[AM05] Tl3NbS4 (space group I-43m) (remark: doubtful: it includes the strain energy of another functional's geometry): ΔH_f = -0.6 eV atom⁻¹
[PET-OMAD-S (machine-learned potential)] Cu1 K1 S1 (space group Pnma, #62): ΔH_f = -0.7 eV atom⁻¹
[DFT-PBEsol] La3SnN (space group Imm2): ΔH_f = -0.9 eV atom⁻¹
[DFT-r2SCAN] Ba1 Mg2 O8 P2 (space group P-3, #147): ΔH_f = -3.0 eV atom⁻¹
[DFT-PBEsol] Al1 Ga2 Lu1 S6 (space group R3, #146): ΔH_f = -1.0 eV atom⁻¹
[PET-OMat-S (machine-learned potential)] TiPdGe (space group F-43m): ΔH_f = -0.6 eV atom⁻¹
[DFT-PBEsol] Au1 In1 Mg4 (space group I422, #97): ΔH_f = -0.2 eV atom⁻¹
[vdW-DF2] HfPtZn (space group Cmcm): ΔH_f = -0.8 eV atom⁻¹
[PET-OMAD-S (machine-learned potential)] Ag1 Cs2 Cu3 K2 (space group Pmm2, #25): ΔH_f = 0.4 eV atom⁻¹
[DFT-r2SCAN] cesium tin tribromide (space group R-3c, #167): ΔH_f = -1.5 eV atom⁻¹
[rSCAN] Ag2 Al1 Cu1 (space group Imm2, #44) (remark: doubtful: it includes the strain energy of another functional's geometry): ΔH_f = 0.0 eV atom⁻¹
[DFT-r2SCAN] Al3 Ru1 Ti1 W1 (space group Amm2, #38): ΔH_f = -0.4 eV atom⁻¹
[DFT-PBEsol] Cl1 H1 In1 (space group I4/mmm, #139): ΔH_f = -0.5 eV atom⁻¹
[DFT-PBEsol] Br1 Cl3 Na4 (space group Pm-3m, #221): ΔH_f = -1.8 eV atom⁻¹
[DFT-r2SCAN] Ag1 Pd2 V1 (space group Fmmm, #69): ΔH_f = -0.1 eV atom⁻¹
[AM05] Ga3 Mg1 Pt1 (space group I4mm, #107): ΔH_f = -0.4 eV atom⁻¹